Computed values

r2SCAN+rVV10 predicts that Ir_Pb in galena (lead(II) sulfide) [Fm-3m, No. 225] (Ir doping level: 25%) has an a of 5.821 Å, a ⟨dNN⟩ (dopant site, 6-fold coordination) of 2.780 Å and a relative change in volume per atom of -10.31 %.
r2SCAN gives C3 Se2 Y6 [C2/m, No. 12] an a of 6.442 Å, a unit cell dimension b of 11.16 Å and a lattice parameter c of 6.899 Å.
r2SCAN predicts that AuNbS3 [Cmcm] has an a of 3.395 Å, a unit cell dimension b of 14.36 Å and a lattice parameter c of 7.651 Å.
r2SCAN+rVV10 predicts that Zn_Ge in α-germanium selenide [Pnma, No. 62] (substituted fraction x = 1/16) has an a of 11.04 Å, a unit cell dimension b of 3.801 Å, a lattice parameter c of 4.573 Å, a ⟨dNN⟩ (dopant site, 3-fold coordination) of 2.374 Å and a relative change in volume per atom of 0.833 %.
r2SCAN gives Bi substituting for Sn in CdSnPSb [I212121] (1 in 8) an a of 6.198 Å, a unit cell dimension b of 6.307 Å, a lattice parameter c of 12.41 Å, a ⟨dNN⟩ (dopant site, 4-fold coordination) of 2.840 Å and a relative change in volume per atom of 1.268 %.
r2SCAN gives In_Pb (site 3 of 4) in Mg1 Pb7 Se8 [P-1, No. 2] (substituted fraction x = 1/14) an a of 4.279 Å, a unit cell dimension b of 7.475 Å, a lattice parameter c of 14.27 Å, a ⟨dNN⟩ (dopant site, 6-fold coordination) of 2.970 Å and a relative change in volume per atom of -1.068 %.
r2SCAN predicts that Co1 In1 Sb1 [F-43m, No. 216] has an a of 6.147 Å.
r2SCAN gives Rh3S8 [R-3] an a of 8.088 Å and a lattice parameter c of 9.737 Å.
r2SCAN predicts that Sb_Sn (site 3 of 3) in Ge5 Sn3 [Cm, No. 8] (substituted fraction x = 1/12) has an a of 15.79 Å, a unit cell dimension b of 4.256 Å, a lattice parameter c of 7.369 Å, a ⟨dNN⟩ (dopant site, 4-fold coordination) of 2.747 Å and a relative change in volume per atom of 0.517 %.
r2SCAN predicts that Ag1 Al3 Ni2 [P3m1, No. 156] has an a of 2.778 Å and a lattice parameter c of 12.39 Å.
r2SCAN predicts that Hf substituting for Ca in Ca2MgCu3Sn4 [C222] (1 in 6) has an a of 6.079 Å, a unit cell dimension b of 6.065 Å, a lattice parameter c of 11.73 Å, a ⟨dNN⟩ (dopant site, 16-fold coordination) of 3.429 Å and a relative change in volume per atom of -2.307 %.
r2SCAN predicts that Nb2 Ru5 Ti3 [P4/mmm, No. 123] has an a of 3.086 Å, a lattice parameter c of 15.67 Å, a crystallographic density Dx of 9.290 g/cm3, a mean NN distance of 2.667 Å and a minimum distance between any two atoms of 2.647 Å.